1. K2LiRhF6 [Fm-3m]: hybrid DFT (HSE06) computed band gap 4.5 eV
2. Ni₂TaAl [P4/mmm]: hybrid DFT (HSE06) volume 13 Å³ per atom
3. SnAg₂BaSe₃Te [P1], -1% biaxial strain parallel to (001): hybrid DFT (HSE06) computed smallest direct gap 1.152 eV, energy relative to the unstrained cell 0.916 meV/atom, mean in-plane stress, positive in tension -0.441 GPa
4. Be₂Si₂P₃Sb [C2]: SCAN+rVV10 volume 18 Å³ per atom
5. SnPb₃MgTe₅ [R3m], R3m ordering, 7% unlike pairs: DFT (r2SCAN) volume 33 Å³ per atom
6. Ge₃Sc₂Se₃Te₃ [R3m], at a pressure of 2 GPa: r2SCAN+rVV10 computed band gap 0.0 eV
7. Te3Se4 [C2/m], at 1.5 GPa: r2SCAN+D3(BJ) density of states within about 0.2 eV of the Fermi level 0.111 states/eV per atom
8. Li₂RbAsCl₆ [R-3]: hybrid DFT (HSE06) computed smallest direct gap 4.551 eV, hole mass (harmonic mean over directions) 4.083 m_e